Pu3ICl7 (P3m1)
functional: r2SCAN+rVV10
Pu–Cl nearest-neighbor distance: 2.74 angstrom
Pu–I nearest-neighbor distance: 3.17 angstrom

Cl1 In1 O4 Sb2 (P4/mmm)
functional: r2SCAN
Sb–O nearest-neighbor distance: 2.15 angstrom
In–O nearest-neighbor distance: 2.29 angstrom
Sb–Cl nearest-neighbor distance: 3.29 angstrom

Co1 Ni6 Rh2 (C2/m)
functional: r2SCAN
Co–Ni nearest-neighbor distance: 2.44 angstrom
Ni–Ni nearest-neighbor distance: 2.44 angstrom
Ni–Rh nearest-neighbor distance: 2.52 angstrom

C₂H₁₃NO₁₂Se₂U (P1̄)
functional: r2SCAN+rVV10
H–O nearest-neighbor distance: 0.97 angstrom
N–H nearest-neighbor distance: 1.03 angstrom
H–C nearest-neighbor distance: 1.09 angstrom
O–Se nearest-neighbor distance: 1.62 angstrom
U–O nearest-neighbor distance: 1.77 angstrom

Cu5 Sb1 Si1 (P4/mmm)
functional: r2SCAN
Cu–Si nearest-neighbor distance: 2.37 angstrom
Cu–Cu nearest-neighbor distance: 2.52 angstrom
Cu–Sb nearest-neighbor distance: 2.69 angstrom

Cu7 Pd5 (C2/m)
functional: r2SCAN
Pd–Cu nearest-neighbor distance: 2.56 angstrom
Cu–Cu nearest-neighbor distance: 2.57 angstrom

Au3 Ga2 (Pnma)
functional: r2SCAN
Au–Ga nearest-neighbor distance: 2.61 angstrom

PbCmV₂O₈ (I4̄m2)
functional: r2SCAN
V–O nearest-neighbor distance: 1.71 angstrom
Cm–O nearest-neighbor distance: 2.36 angstrom
Pb–O nearest-neighbor distance: 2.39 angstrom